Simulation summary

Formula; System; Functional; Remark; Binding energy (positive if bound) relative to interstitial H 3.0 Å into the diamond (Fermi level at the VBM of diamond) [eV]; Binding energy (positive if bound) relative to interstitial H 3.0 Å into the diamond (Fermi level at mid-gap of diamond) [eV]; Binding energy (positive if bound) relative to interstitial H 3.0 Å into the diamond (Fermi level at the CBM of diamond) [eV]
C dangling bond (backed by three C) with added H near the interface of SiO2 on diamond(111); 0.9 Å into the diamond from interface 2; r²SCAN; "one site in one model; a lower structure may be missing; not checked against measurements"; 6.02; 6.97; 4.29